Crystal; System; Method; Remark; Static sublimation energy (no vibrations) [kJ/mol]; Sublimation enthalpy at 298 K [kJ/mol]; D4 dispersion part of the static sublimation energy [kJ/mol]
solid Ru(C5H5)(CO)2I; molecular crystal, space group P21/c, 4 formula units per primitive cell, an ordered model of a disordered crystal; PBE0-D4//rev-vdW-DF2; the same calculation in rev-vdW-DF2 missed its lab check on differences between like compounds; 99.5; 94.4; 86.6